DFT results

## LiLaF4 in I41/a
r2SCAN shifted to the HSE06 gap results
refractive index at 589 nm (E ⊥ c): 1.49
n (E ∥ c, λ = 589 nm): 1.51

## SrSbF7 in No. 2
r2SCAN results
elastic tensor component C44: 24.8 GPa
elastic tensor component C55: 9.5 GPa
elastic tensor component C66: 13.8 GPa
elastic tensor component C14: 2.9 GPa
elastic tensor component C15: 2.6 GPa
elastic tensor component C16: 3.0 GPa